Simulation summary

compound, space group, theory, result
BiZnCa2N, #123, r2SCAN, average QTAIM atomic volume of Ca 13.4 Å3; average QTAIM atomic volume of Zn 16.3 Å3; average QTAIM atomic volume of Bi 43.2 Å3; average QTAIM atomic volume of N 16.6 Å3
CdI2-type MnI2, -, r2SCAN+U+rVV10, size of the I NMR quadrupolar coupling CQ 70.3 MHz; maximum iodine nuclear quadrupole resonance (NQR) frequency 21.1 MHz